Calculated properties

With PBEsol, we obtain for the bcc Fe (110) surface (Im-3m) (film thickness 5.9 Å) a magnetization M of 2.52 μ_B/atom. Calculations on the tetragonal Np2Pd2In (100) surface (P4/mbm) (film thickness 3.8 Å) with LDA (remark: not the ground state) yield a magnetization M of 1.71 μ_B/atom. Calculations on a (11-20) thin film of PdNi (approx. thickness 8 Å, Pt instead of the outermost Pd) with PBEsol yield a magnetization M of 0.58 μ_B/atom. With PBEsol, we obtain for Sc3MnNi6Cu6 (R3) a magnetization M of 0.23 μ_B/atom. Calculations on monoclinic V2Sn2S5Se3 (Cm) with HSE06+D3(BJ) (remark: doubtful: the cells may be in different spin or electronic states, so their differences needn't come from the stated change) yield a magnetization M of 0.23 μ_B/atom. With v2-sregTM, we obtain for rhombohedral Zr3VS8 (R-3m) a magnetization M of 0.08 μ_B/atom. Calculations on the cubic MnRhPtAl (110) surface (F-43m) (film thickness 8.6 Å) with WC yield a magnetization M of 1.07 μ_B/atom. With PBEsol+SOC, we obtain for hexagonal CeBr3 (P63/m) a magnetization M of 0.23 μ_B/atom. Calculations on triclinic Cs4Cu3NiAs4 (P1) with HISS yield a magnetization M of 0.08 μ_B/atom. With r2SCAN, we obtain for tetragonal ScMnSi (P4/nmm) a magnetization M of 0.81 μ_B/atom. With PBEsol, we obtain for orthorhombic Pd3Ni5 (Cmmm) a magnetization M of 0.55 μ_B/atom. Calculations on the orthorhombic VAlF5 (001) surface (Immm) (film thickness 7.6 Å) with PBEsol yield a magnetization M of 0.43 μ_B/atom. Calculations on the (001) surface of K2OsBr6 (C2/m) (5.9 Å film) with HSE12 yield a magnetization M of 0.22 μ_B/atom. With r2SCAN, we obtain for the orthorhombic Sc3FeC4 (100) surface (Immm) (film thickness 5.0 Å) a magnetization M of 0.39 μ_B/atom. Calculations on the tetragonal VPd (100) surface (P4/nmm) (film thickness 9.2 Å) with PBEsol+SOC yield a magnetization M of 0.32 μ_B/atom. With r2SCAN, we obtain for the tetragonal VGa3 (100) surface (I4/mmm) (film thickness 3.7 Å) a magnetization M of 0.65 μ_B/atom.